Calculated properties

The band of the C-H stretch of CH bonded to two C and Ru (5 modes per cell) at the reacting site before the step O-H* + O-Ru(C5H5)* → (O)2Ru* + CpH (earlier: RuCp2 binds at O-H and loses Cp as CpH) on OH-terminated amorphous SiO2 (4.1 OH nm⁻²) (1.5 nm² supercell) was studied in r²SCAN+rVV10 (remark: such values missed their lab check in r2SCAN+rVV10; one small patch, and a learned potential made the glass), where its ω_harm (intensity-weighted mean) equals 3208 1/cm, its anharmonic vibrational frequency in the Morse approximation equals 3081 1/cm and its harmonic frequency with H replaced by D equals 2377 1/cm.
the gas-phase dissociative ionization e⁻ + GeMe(NMe2) → GeMe + NMe2⁺ (rearranged) + 2 e⁻ was studied in B2GP-PLYP-D3(BJ)//ωB97X-D3(BJ) (remark: not checked against measurements), where its thermochemical threshold Eth(0 K) equals 9.09 eV.
polar orthorhombic (Pca21) HfO2 with Al on 3.12% of the cation sites and H on 1.56% of the anion sites (stress-free, one quasi-random Hf31AlO63H cell, single domain, axis 1 the long one and 3 along the polarization as counted from fluorite) was studied in hybrid DFT (HSE06) (remark: not checked against measurements), where its piezoelectric modulus e33 equals -1.46 C/m2, its piezoelectric modulus e31 equals -2.00 C/m2, its piezoelectric modulus e32 equals -1.46 C/m2, its piezoelectric modulus e15 equals -0.38 C/m2 and its piezoelectric modulus e24 equals 0.53 C/m2.
Within DFT (r2SCAN), the recoil ejection of Al2Cl6 from the surface of Cl/Al(111) at a coverage of 14.5 atoms/nm² (surface-normal impulse toward the vacuum on all of Al2Cl6, linked to the slab by 1 Al–Cl bond, its Al located 1.21 Å below the uppermost atom, 0.83 nm² cell at 0 K) is found to have an initial length of the Al–Cl bond to the surface of 2.21 Å, a ⟨d(Al-Cl)⟩ within the group before the kick of 2.15 Å, a Σq_Bader of the group before the kick of -0.07 e, an initial Bader charge of the Al recoil atom of 2.37 e and an average net atomic charge (Bader) per Cl atom bonded to it before the recoil is applied of -0.87 e.
The band of the Si-O stretch of O bonded to Ga and Si (one mode per cell) at the reacting site before the step O-Si(SiCl3)Cl2* + H2O → O-Si(SiCl3)Cl(OH)* + HCl (earlier: Si2Cl6 binds at O-H and loses Cl as HCl; SiCl3 = trichlorosilyl) on OH-terminated amorphous InGaZnO4 (6.9 OH nm⁻²) (1.2 nm² supercell) was studied in r²SCAN+rVV10 (remark: such values missed their lab check in r2SCAN+rVV10; one small patch, and a learned potential made the glass), where its ω_harm equals 1053 1/cm and its harmonic frequency with H replaced by D equals 1053 1/cm.
Within HSE06 on r²SCAN+rVV10 geometries, wz-MgO with 6 Be in place of Mg in 16 formula units (single quasirandom atomic arrangement, relaxed to σij = 0) (remark: not checked against measurements; the rock-salt cell is probably only metastable; the rock-salt cell is far from its ideal form; the wurtzite cell's phonons weren't tested) is found to have an energy relative to the B1 phase of -58.4 meV per formula unit.
Within harmonic transition-state theory on r²SCAN+rVV10//rev-vdW-DF2, the surface reaction SiH3_ads → SiH2_ads + H_ads on single-crystal Pt(111) (remark: the same calculation in rev-vdW-DF2 missed its lab check on barriers; the saddle is mainly another motion than the bond's breaking) is found to have a base-10 logarithm of the forward reaction rate constant in s⁻¹ at 200 °C of 12.0, a base-10 logarithm of the forward reaction rate constant in s⁻¹ at 300 °C of 12.0, a base-10 logarithm of the forward reaction rate constant in s⁻¹ at 400 °C of 12.0 and a log10 of the reverse rate coefficient in s⁻¹ per surface site at 300 °C, for unit coverages of the reacting species of 1.6.
Within HSE06 on r²SCAN+rVV10 geometries, a free-standing (010) film of 2 cation layers cut from polar orthorhombic (Pca21) Hf0.5Zr0.5O2 (polar axis c, Hf and Zr in alternate planes, bare) (remark: not checked against measurements; it may have no barrier to the lower form; only metastable; the k-mesh can miss a band edge) is found to have a mean electron affinity χ of the two faces, referenced to the bulk conduction band minimum of 2.31 eV.
Within HISS, carbon incorporated on the oxygen sublattice in magnesium oxide (total magnetization (μB): 1 for q = +3, 2 for q = +2, metastable minimum for q = +3) (remark: it has rearranged away from the named sites; one charge is never the lowest (negative U); this method missed its lab check) is found to have a (3+/2+) charge transition level above the VBM of 1.76 eV and a (3+/2+) charge transition level below the CBM of 6.05 eV.
Within rev-vdW-DF2, an Al(CH3)2Cl adsorbate on Al-terminated Al3Ti(110) bearing 10.0 Cl atoms nm⁻² (1.4 nm² surface supercell) (remark: this method missed its lab check on clean surfaces; the surface itself rearranges; the layer rearranges into a lower form than its reference; an adsorbed state may be short-lived; an adsorbate has partly split; may include a further rebuilding of the surface) is found to have a ΔE_ads relative to the clean surface (positive = weaker adsorption) of 3.43 eV.
Within ωB97M-V with measured sublimation enthalpies, the reaction of Ru(CH2CHCHCH2)(CO)3 gas with 4 HCHO gas to form solid ruthenium, 2 C2H2(g), 7 CO(g) and 5 H2(g) (remark: this method missed its lab check) is found to have an enthalpy of reaction at 298 K of 5.16 eV.
a vacancy on the Ga site near the interface of SiO2 on both polar surfaces of GaN (1.2 Å into the GaN from interface 2, the N face, (000-1), of GaN against SiO2, at a site bonded to 4 N, Fermi level at the VBM of GaN, against α-Ga) was studied in DFT (r2SCAN) (remark: one site in one model; the defect moves or rebonds away from this site; not checked against measurements), where its defect formation energy in charge state -1 equals 7.22 eV and its defect formation energy in charge state -2 equals 8.57 eV.